First-principles data

formula, space group, system, method, remark, result
MgZr2O5, Cmcm, "(001) surface, film 15.6 angstroms in thickness", PW91, -, electron affinity 1.62 eV
Be3Cu, C2/m, "(001) surface, film 12.8 angstroms in thickness", DFT-LDA, -, mean distance to the nearest neighbour 2.169 Å; distance between the film's outermost nuclei 11.71 Å; shortest distance between two atoms 2.106 Å
TiSiC2, P6_3mc, "(10-10) surface, film 11.1 angstroms in thickness", DFT (PBE), -, ionization potential 3.21 eV
Ba3Ti2O7, Fmm2, "H on the O site (site 3 of 3), site fraction 1/14", r2SCAN0, doubtful, computed widest gap near the Fermi level 3.409 eV; net spin moment of the cell 0.000 μB; largest spin moment on one atom 0.000 μB